Calculated properties

Q: What does DFT-PBE give for fcc Ca in No. 225 (under an applied pressure of 2 GPa)?
A: The N(E) within ~0.2 eV of EF is 1.123 states/eV per atom, the mean carrier speed at the Fermi energy is 3.417 10⁵ m/s, the unscreened plasma energy averaged over polarisation directions is 3.859 eV and the product of resistivity and electron mean free path, averaged over directions is 11.82 10⁻¹⁶ Ω m².

Task: estimate the DFT-r2SCAN result for Pt7Cu in Fm-3m.
Answer: N(E) within ~0.2 eV of EF 1.159 states/eV per atom